First-principles data

Mn at the Σ7 (21-30)[0001] symmetric tilt grain boundary in hcp Ru, one solute atom per 0.61 nm² by PBEsol (remark: the same calculation in r2SCAN missed its lab check) => segregation energy from a substitutional site in bulk Ru (negative if bound) (most stable site) -0.16 eV